gaseous MoHF4, name: tetrafluorohydridomolybdenum by ωB97M-V//ωB97X-D3(BJ) (remark: not checked against measurements; spin-contaminated; lacks the spin-orbit correction) → adiabatic ionization energy (the cation is rearranged) 9.24 eV
noncrystalline SiO2 surface with 4.1 OH per 100 Å², etch step (*O)SiCl3 + HF(g) → *OH + SiCl3F(g) (HF breaking the last Si-O back bond; once the site has reacted with 2 HCl), at the Si that starts bonded to O at 1.61, Cl at 2.01, Cl at 2.03 and Cl at 2.04 Å, whose 1.61 Å bond breaks, 1.45 nm² cell by r²SCAN+rVV10 (remark: not checked against measurements; a better way to the gas may need less; one patch of a glass that a learned potential made; one site of one small amorphous model; the surface is metastable, as it has a lower form) → desorption energy of the gaseous product 0.33 eV
clean AlAs(110), band of the rock of CH3 bonded to C (the highest in wavenumber of 3 such; one mode per cell) at the reacting site after the step AsH2C(CH3)3(g) → AsHC(CH3)3* + H* (at two bonded surface atoms (bare Al and bare As)), 1.4 nm² cell by r²SCAN+rVV10 (remark: not checked against measurements; the product may have lower forms) → infrared intensity (per cell, field normal to the surface) 18 km/mol
self-diffusion along a grain boundary in fcc Cu (Σ9 symmetric tilt, plane (221), axis [1-10]) by DFT (r2SCAN) (remark: this method missed its lab check) → formation energy of the Cu vacancy 0.68 eV, formation energy of the Cu self-interstitial 0.96 eV